Calculated properties

methyl-terminated amorphous SiO2 with residual OH (2.8 Si-CH3 and 1.4 OH per nm²), a model of SiOCH, MoF6 adsorbed, A = 1.45 nm² per cell by transition-state theory on ωB97M-V//r²SCAN+rVV10 (remark: not checked against measurements; one patch of a glass that a learned potential made; the slab may have a lower form) => molecular desorption activation energy from the local Arrhenius slope at 250 °C 0.38 eV, log10 of the molecular desorption rate constant in s⁻¹ at 150 °C 10.9, log10 of the molecular desorption rate constant in s⁻¹ at 250 °C 11.8, log10 of the molecular desorption rate constant in s⁻¹ at 350 °C 12.4, log10 of the molecular desorption rate constant in s⁻¹ at 450 °C 12.8